Compound & Symmetry & Case & Functional & Remark & Result \\
\hline
BaSrMgBi2 & No. 36 & - & r2SCAN+rVV10 & - & polar well depth upper bound 41.7 meV/atom; non-polar reference's energy above the crystal 41.7 meV/atom \\
indium trifluoride & No. 167 & - & r²SCAN & without LO-TO splitting & top optical phonon 597 cm-1 \\
SrAgTeF & No. 129 & - & r²SCAN & - & percent change of axes for 1 percent of volume (a) 0.24; percent change of axes for 1 percent of volume (c) 0.51 \\
thallium(I) dihydrogen phosphite & No. 33 & holes & HSE06 + SOC & - & Seebeck coefficient at 300 K (doping 1e+18 per cm³) 655 μV/K; Seebeck coefficient at 300 K (doping 1e+19 per cm³) 457 μV/K; Seebeck coefficient at 300 K (doping 1e+20 per cm³) 259 μV/K; Seebeck coefficient at 300 K (doping 1e+21 per cm³) 80 μV/K \\